First-principles data

RPBE//rev-vdW-DF2 gives c-[C(C(CH2)2)CH(O)CHC(CH)CHCH]* + O* → c-[C(C(CH2)2)CH(O)CHC(C)CHCH]* + OH* on Ru(0001) (remark: not checked against measurements) an energy of reaction with all species adsorbed separately of 0.44 eV.

rev-vdW-DF2 predicts that the loss of one H atom from adsorbed CHCHCHCHCCC to the Mo(110) surface, leaving CCHCHCHCCC* and H* (remark: not checked against measurements) has an energy of reaction with all species adsorbed separately of -0.43 eV.